orthorhombic Sn3PbSe2Te2 (Fmm2, #42) by WC => mixing energy relative to Pb2SeTe and Sn2SeTe in the Pmm2 structure 6.078 meV per atom
monoclinic SnPbSeTe (C2, #5) by optB86b-vdW => mixing energy relative to Pb2SeTe and Sn2SeTe in the Pmm2 structure 2.120 meV per atom